At the DFT-PBEsol level, a neutral N-on-C antisite (NC) in Y4CNO2 [I4/mmm, tetragonal] (32-atom cell, from the pure elements) shows a formation energy E_f of -2.61 eV.
At the DFT-PBEsol level, the (001) surface of monoclinic wolframite-type CuWO4 (7.5 Å film) (remark: not the ground state) shows a surface formation energy of 0.92 J/m2.
According to MACE-MPA-0 (machine-learned potential), ordered Y4Te0.5Se0.5S4 [P-1, triclinic] has an atomic volume of 25.3 Å3/atom.
At the DFT-PBEsol level, a substitutional Fe impurity at the Tc site (Fe_Tc) in B2 VTc (1 in 16) shows an electronic DOS in a window of about ±0.4 eV centered on the Fermi energy of 0.626 states/eV per atom.
At the MS-B86bl level, BaSr2Al2SnO9 [P-3m1, trigonal] shows an electronic DOS in a window of about ±0.4 eV centered on the Fermi energy of 0.650 states/eV per atom and a formation energy referenced to the P-3m1 phases of Sr3Al2SnO9 and Ba3Al2SnO9 of 6.583 meV per atom.
At the vdW-DF-C09 level, the (101) surface of LaTaO4 [I41/a, tetragonal] (4.9 Å film) shows a CBM depth below vacuum of 2.38 eV.
According to DFT-r2SCAN, a substitutional P impurity at the Si site (P_Si) in Sr3VSi2O8 [P-3m1, trigonal] (1 in 6) (remark: doubtful) has a total magnetic moment per cell of 9.926 Bohr magnetons.
According to DFT-r2SCAN, Ru substituting for Ti (6-fold site) in TiO [P-62m] (1 in 18) has an electronic DOS in a window of about ±0.4 eV centered on the Fermi energy of 0.225 states/eV per atom.
According to DFT-HSE06, the (10-10) surface of CoNiGe [P-62m] (5.7 Å film) has a computed bandgap of 0.00 eV.
According to mBEEF, a thin (101)-oriented layer of Rh5Al (about 11 Å thick ({331} on the underlying cubic axes), with Ir for the outermost Rh) has an electronic DOS in a window of about ±0.2 eV centered on the Fermi energy of 1.081 states/eV per atom.
At the DFT-r2SCAN level, a substitutional Rh impurity at the Ti site (RhTi) in Ti3Sn [Pm-3m, cubic] (1 in 24) shows a substitution energy of -0.29 eV.
At the DFT-PBEsol level, a thin (11-20)-oriented layer of BaSr2Cu (about 9 Å thick (on the ordered crystal's own axes), with Eu for the outermost Ba) shows an average nearest-neighbor distance ⟨dNN⟩ of 3.247 Å, a thickness excluding van der Waals radii of 6.742 Å and a nearest-neighbor distance between a substituted site and the rest of the film of 4.005 Å.
According to DFT-r2SCAN, a neutral K-site vacancy (VK) (site 2 of 3) in K3WO3F3 [R3, rhombohedral] (30-atom cell) has an average outward displacement of the defect's nearest neighbors of 0.104 Å and a largest displacement magnitude among host-lattice atoms of 0.286 Å.
According to rev-vdW-DF2, CoSb2-type RhP2 has a computed bandgap of 0.40 eV. In the lab, it shows an optical gap of 1.0 eV (300 K, direct, approximate).
According to HSE12, a substitutional Zn impurity at the Al site (ZnAl) (13-fold site) in Ti6Ir7Al16 [Fm-3m, cubic] (1 in 16) (remark: doubtful) has an electronic DOS in a window of about ±0.4 eV centered on the Fermi energy of 0.422 states/eV per atom.
At the DFT-PBEsol level, a thin (100)-oriented layer of Mg4CuZn (about 13 Å thick, with Cd for the outermost Mg) shows an average nearest-neighbor distance ⟨dNN⟩ of 2.673 Å, a thickness excluding van der Waals radii of 11.42 Å and a nearest-neighbor distance between a substituted site and the rest of the film of 2.665 Å.
At the DFT-PBEsol level, Te substituting for Sn (3-fold site) in Sn3O4 [P21/c] (1 in 12) (remark: doubtful: it includes the strain energy of another functional's geometry) shows a substitution energy of 2.76 eV.
At the r2SCAN+D3(BJ)-ATM level, the (110) surface of Ga2SiS [I-42d] (11.7 Å film) shows a surface formation energy of 0.86 J/m2.
At the HISS level, the (001) surface of WRu12 [Im-3] (10.7 Å film) shows a computed bandgap of 0.00 eV.
According to DFT-PBEsol, FrLiZnPo2 [I-4m2, tetragonal] has a single-crystal elastic constant C13 of 14.00 GPa, a single-crystal elastic constant C33 of 28.02 GPa, a single-crystal elastic constant C44 of 14.22 GPa, an isotropic Poisson ratio (VRH) of 0.244, an aggregate compressional wave velocity VP of 2.308 km s⁻¹ and a transverse acoustic velocity vT in polycrystalline form of 1.344 km s⁻¹.
At the PET-OMat-S (machine-learned potential) level, a neutral interstitial Li atom (Li_i) in ordered Rb0.5K0.5PbAs [P3m1, trigonal] (24-atom cell, from the pure elements) shows a formation energy E_f of -0.20 eV.
At the rev-vdW-DF2 level, a substitutional Sc impurity at the Pt site (ScPt) in 1T-PtS2 [P-3m1, trigonal] (1 in 9) shows a substitution energy of -2.65 eV.
According to DFT-r2SCAN, the (11-20) surface of Ta3W3Mo [R3m] (4.5 Å film) has an average nearest-neighbor distance ⟨dNN⟩ of 2.602 Å, a slab thickness between the outermost nuclei of 2.365 Å and a shortest interatomic distance d_min of 2.548 Å.
According to GFN1-xTB (tight binding), In3Ga2Al3P8 [Pm] has a bulk modulus of 71 GPa.
At the r2SCAN+D3(BJ) level, a substitutional Ce impurity at the Ti site (CeTi) in 1T-TiS2 [P-3m1, trigonal] (1 in 9) shows a unit-cell parameter a of 3.490 Å, a c-axis lattice parameter of 5.699 Å, an average distance from the dopant site to its 6 nearest neighbors of 2.646 Å and a ΔV_atom/V_atom of 5.205 %.
At the DFT-PBEsol level, a neutral Al-site vacancy (VAl) in ScFeAl2 [P4/mmm, tetragonal] (32-atom cell, from the pure elements) shows a formation energy E_f of 3.27 eV.
According to DFT-r2SCAN, a substitutional Zn impurity at the In site (ZnIn) in ordered MgIn0.5Ga0.5 [P4/mmm, tetragonal] (8.33% Zn) (remark: doubtful) has an electronic DOS in a window of about ±0.4 eV centered on the Fermi energy of 0.325 states/eV per atom.
At the r2SCAN+rVV10 level, NbRhNi2 [Pmmn, orthorhombic] shows an atomic volume of 12.8 Å3/atom.
According to DFT-HSE06, a neutral O vacancy (site 2 of 3) in BaCaHf2O6 [Imm2] (30-atom cell) has an average outward displacement of the defect's nearest neighbors of -0.001 Å and a largest displacement magnitude among host-lattice atoms of 0.041 Å.
At the PET-MAD-S 1.6 (machine-learned potential) level, PtCu8 [I4/mmm, tetragonal] shows a single-crystal elastic constant C44 of 80.90 GPa, an isotropic Poisson ratio (VRH) of 0.330, an aggregate compressional wave velocity VP of 4.497 km s⁻¹, a transverse acoustic velocity vT in polycrystalline form of 2.268 km s⁻¹ and a θD from the mean sound velocity of 330.8 K.
At the DFT-PBEsol level, the (010) surface of Pd5Au4Ag2 [P-1, triclinic] (14.5 Å film) shows a workfunction of 5.11 eV.
At the rVV10 level, an isolated sheet of GeS [P3m1, trigonal] (3 layers) shows an average nearest-neighbor distance ⟨dNN⟩ of 2.442 Å, a thickness excluding van der Waals radii of 10.39 Å and an average interlayer distance d of 4.518 Å.